{"compound": "CdPb4S5", "space_group": "I4/mmm", "system": "on the lattice of CdPb4Se5", "method": "vdW-DF3-opt1", "calculated lowest direct bandgap [eV]": 1.120}
{"compound": "rhombohedral FePd5", "space_group": "R32", "method": "DFT (PBEsol)", "calculated bandgap [eV]": 0.00}
{"compound": "tetragonal Ni6SiV", "space_group": "P4/mmm", "system": "uniaxial strain ∥ [100]: -0.8%", "method": "DFT (PBEsol)", "density of states within about 0.2 eV of the Fermi energy [states/eV per atom]": 0.766, "E(ε) − E(0) [meV atom⁻¹]": 0.463, "σ_uniaxial (tensile > 0) [GPa]": -1.653}
{"compound": "cubic InSc3", "space_group": "Pm-3m", "method": "SevenNet-0 (machine-learned potential)", "polycrystalline longitudinal sound velocity [km/s]": 4.266, "transverse elastic wave velocity in the polycrystal [km/s]": 1.668, "elastic Debye temperature θD [K]": 197.4, "experimental value": "InSc3 (P63/mmc): Debye temperature = 343 K (from elastic constants, sound velocity)"}
{"compound": "cubic F3NiTl", "space_group": "Pm-3m", "system": "with the lattice vectors of TlPdF3", "method": "r2SCAN meta-GGA", "K0 [GPa]": 46}
{"compound": "trigonal MoNbO6Ti", "space_group": "P3m1", "method": "rVV10", "spin polarization near EF [%]": -28.14}
{"compound": "triclinic Al2SSeTe", "space_group": "P1", "method": "HSE06 hybrid DFT", "E_onset (α = 10 μm⁻¹) [eV]": 3.900, "spectral reflectance at 589 nm [%]": 18.42, "index of refraction n for 589 nm light": 2.504, "Im(ñ) at 589 nm": 0.000, "index of refraction n for 193 nm light": 2.702, "Im(ñ) at 193 nm": 1.937}
{"compound": "monoclinic CaS3Zn2", "space_group": "C2/m", "method": "HSE06 hybrid DFT", "min. optical phonon freq. at Γ (imag. as negative) [1/cm]": -71.58}